## Ta_Si defect 2.1 Å beneath the Sc-terminated (010) surface of ScSi, axes c < a < b, Ta relaxes off the site
BEEF-vdW on rescaled rev-vdW-DF2 geometries results
remark: the same calculation in rev-vdW-DF2 missed its lab check on pure metals; a host atom moved far off its site; reference state: run without spin, though it may be magnetic
E_seg (vs. equivalent site 5.4 Å deep, negative when this site is preferred): -0.61 eV

## cubic Ru (ruthenium) (space group Fm-3m, cubic), S substituting for Ru at the (111) coherent twin boundary
DFT (r2SCAN) results
remark: not checked against measurements; the reference site may not be converged; a lower structure may be missing
segregation energy at the site closest to the fault plane (negative = bound): 0.267 eV
E_seg at the most stable site near the fault, negative for binding: -0.069 eV

## SiC (space group P63mc), interstitial Li at the double Shockley stacking fault (6,2) on (0001), 4H polytype, Zhdanov numbers counted towards the Si face, charge +1
PBEsol on rescaled r2SCAN geometries (VASP) results
remark: not checked against measurements; the roomier sites of the hexagonal layers at the fault's edges weren't tried; uncertain by about 0.01 eV from the potential step across the fault
segregation energy E_fault − E_far for the lowest site near the polar fault's middle, with E_far taken on the side where the guest's energy is lower: 0.013 eV

## cubic InP (indium phosphide) (space group F-43m, cubic), Mn substituting for In at an intrinsic stacking fault (ISF) on (111), defect charge of -1
r2SCAN (VASP) results
remark: not checked against measurements; uncertain by about 0.005 eV from the potential step across the fault
dopant segregation energy at the site closest to the fault plane, taken from the side of the polar fault with the lower dopant energy, negative values meaning segregation is favored: 0.026 eV
dopant segregation energy at the most favorable site near the fault, taken from the side of the polar fault with the lower dopant energy, negative values meaning segregation is favored: 0.004 eV